Au<sub>2</sub>MgCa (P4/mmm, tetragonal)
functional: DFT-LDA
DOS within ~0.4 eV of E<sub>F</sub>: 0.397 states/eV per atom

Y<sub>2</sub>OS<sub>2</sub> (Cmc2<sub>1</sub>, orthorhombic)
functional: DFT (r2SCAN)
theoretical direct gap E<sub>g</sub>,dir: 2.944 eV